First-principles data

AuBe2 (Fd-3m) / r²SCAN / magnetic moment per atom 0.0 μ_B/atom
CaThV2O8 (I-4m2) / r²SCAN+U / magnetic moment per atom 0.0 μ_B/atom
FeZnGaGe (P42nm, no. 102) / r²SCAN / magnetic moment per atom 0.0 μ_B/atom
Al4GeO8 (P-4m2, no. 115) / r²SCAN / magnetic moment per atom 0.0 μ_B/atom